First-principles data

Compound; Space group; Case; Method; Result; experiment
tetragonal Ca2NdAg2; P4/mbm, tetragonal; face: (0 0 1); r²SCAN; A({001})/A_total from the Wulff construction 10 %; -
CrB-type PrNi; -; (010) facet, without spin polarization; r²SCAN; workfunction 2.46 eV; -
monoclinic silicon(IV) oxide (SiO2); C2/m, monoclinic; -; HSE; theoretical energy band gap 7.38 eV; SiO2 (quartz, P3121): band gap = 9.0 eV (approximate)
LaCo2B2; I4/mmm; (001) surface, no spin; r²SCAN; surface formation energy 1.59 J/m2; -
monoclinic BeB2O4; Cc, monoclinic; -; r²SCAN; bulk modulus B0 250 GPa; -
monoclinic Ag4Hg4V3O12(AsO4); C2, monoclinic; -; HSE; theoretical energy band gap 2.51 eV; -
orthorhombic InAsS3; Cmc21, orthorhombic; -; vdW-DF-cx; enthalpy of formation -0.38 eV per atom; -
orthorhombic scandium digermanide (ScGe2); Cmcm, orthorhombic; -; r²SCAN; "density ρ 5.72 g/cm3; E_coh per atom 4.50 eV per atom; electronic density of states at the Fermi level N(EF) 0.37 per eV per atom"; -
MgAl3PTe4; P1; -; r²SCAN; magnetic moment 0.00 μ_B/atom; -
orthorhombic ZnGa2SnN4; Pmn21, orthorhombic; -; r²SCAN+rVV10; enthalpy of formation -0.42 eV per atom; -
orthorhombic MnNiSn; Cmcm, orthorhombic; -; r²SCAN; "density ρ 8.36 g/cm3; energy relative to competing phases 24 meV/atom; E_coh per atom 3.87 eV per atom; electronic density of states at the Fermi level N(EF) 0.27 per eV per atom"; -
Co3Au2HgSn2; Fmmm; -; r²SCAN; theoretical energy band gap 0.00 eV; -
2H-carborundum; -; neutral Si vacancy (VSi), in the silicon-rich limit; r²SCAN; formation energy 7.64 eV; -
NbCoSi2; Pbam; -; r²SCAN; "density ρ 6.64 g/cm3; energy relative to competing phases 28 meV/atom; E_coh per atom 5.71 eV per atom; electronic density of states at the Fermi level N(EF) 0.38 per eV per atom"; -
tetragonal LiB7As2P6; P-42m, tetragonal; -; GGA-PBEsol; "density ρ 3.36 g/cm3; energy relative to competing phases 41 meV/atom"; -
tetragonal Hf4TaN5; I4/m, tetragonal; (100) facet; r²SCAN; surface formation energy 2.06 J/m2; -